DFT results

rhombohedral Nb2CO [R-3m], neutral interstitial nitrogen (N(i)), simulation box of 28 atoms by PBE → density of states within about 0.4 eV of the Fermi level 0.312 states/eV per atom
orthorhombic MgZn2SeTe2 [Imm2], (100) surface, 6.4 Å slab by PBE+D4 (remark: doubtful: it includes the strain energy of another functional's geometry) → surface energy 0.48 J/m²
C54-titanium disilicide by PBEsol → density of states within about 0.4 eV of the Fermi level 0.358 states/eV per atom
orthorhombic VW2 [Fmmm] by PET-OMAD-S (machine-learned potential) → bulk modulus 255 GPa
tetragonal CeCu2Ge2 [I4/mmm] by PBEsol → largest spin moment on one atom 0.557 μB; vs measured: ordered moment = 0.74 μB (ThCr2Si2 type, for Ce, incommensurate modulated order, neutron powder diffraction)
LiRuIn2 [Fm-3m], neutral Ru vacancy, 32-atom cell, from the pure elements by r2SCAN+D3(BJ) → formation energy -0.09 eV
AgAl, (11-20) surface slab, thickness of about 9 Å, with substitution of the outermost Al by Ga by PBE → work function 4.07 eV
NiAs-type lanthanum monoiodide, (11-20) surface, 6.0 Å slab by PBEsol → density of states within about 0.2 eV of the Fermi level 1.132 states/eV per atom
monoclinic ZnCd4S4Se [Cm] by PBEsol → electron effective mass 0.11 electron masses
monoclinic HfZrN2O [Cm], neutral vacant hafnium site (Va(Hf)) (site 1 of 3), 30-atom supercell, referenced to the pure elements by r²SCAN (remark: doubtful) → formation energy 10.15 eV
rhombohedral ordered Mg0.5Zn0.5O [R-3m], (11-20) surface, 6.1 Å slab by PET-OMat-S (machine-learned potential) → surface energy 1.63 J/m²
AlIn3P2AsSb [Pm] by PBEsol → formation energy -0.17 eV per atom
trigonal ZnFeTe2 [P-3m1], (11-20) surface, 6.3 Å slab by PBE (remark: doubtful) → density of states within about 0.2 eV of the Fermi level 0.834 states/eV per atom
P-gold(I) bromide by HSE06@PBE → calculated band gap 2.40 eV
rhombohedral InAlGa2O6 [R3] by PBEsol → volume 10.2 Å³ per atom
tetragonal BaRu2P2 [I4/mmm], neutral vacant ruthenium site (Va(Ru)), simulation box of 25 atoms by r²SCAN → density of states within about 0.4 eV of the Fermi level 0.394 states/eV per atom